Relaxed structures from a DFT study of cleavage through a sheet of Nb on Rh sites in the (111) plane of Rh (Fm-3m); 4.0 Nb per nm² or 1 per 4 primitive cells of the plane, neutral cell, cut between atomic planes 2.19 Å apart

They can include metastable forms, forms that only their symmetry keeps from distorting, and reference structures, such as a clean host or a free molecule. Many lattices were held, and may come from another functional. Learned potentials proposed many of the starting structures, and made any amorphous part.

A slab (1 Nb and 27 Rh atoms), relaxed in r2SCAN with the first 4 atoms held:
28
Lattice="5.3743 0 0 2.6871 4.6543 0 0 0 25.7" pbc="T T F"
Rh 1.344 0.775 12.832
Rh 4.031 0.775 12.832
Rh 2.687 3.102 12.832
Rh 5.375 3.102 12.832
Rh 1.344 0.775 6.288
Rh 4.031 0.773 6.299
Rh 2.686 3.103 6.299
Rh 5.376 3.103 6.299
Rh 2.688 1.551 8.442
Rh 5.374 1.551 8.442
Rh 4.031 3.877 8.442
Rh 6.718 3.878 8.448
Rh 1.344 2.326 10.617
Rh 4.031 2.326 10.63
Rh 2.687 4.654 10.617
Rh 5.375 4.654 10.617
Rh 6.718 3.878 14.971
Rh 2.689 1.552 15.054
Rh 5.373 1.552 15.054
Rh 4.031 3.876 15.054
Rh 0.006 0.003 17.249
Rh 2.681 0.003 17.249
Rh 1.344 2.32 17.249
Rh 4.031 2.326 17.266
Nb 1.344 0.775 19.398
Rh 4.031 0.795 19.411
Rh 2.705 3.092 19.411
Rh 5.357 3.092 19.411

A periodic cell of the crystal with a sheet of the guest (NbRh27), relaxed in r2SCAN:
{"group": "R-3m", "cell": {"a": 5.374, "c": 46.361}, "sites": [["Nb", "3a", 0, 0, 0], ["Rh", "6c", 0, 0, 0.143], ["Rh", "6c", 0, 0, 0.2857], ["Rh", "6c", 0, 0, 0.43], ["Rh", "9e", 0, 0.5, 0], ["Rh", "18h", 0.0002, 0.5001, 0.4286], ["Rh", "18h", 0.0005, 0.5002, 0.2857], ["Rh", "18h", 0.0005, 0.5003, 0.857]]}
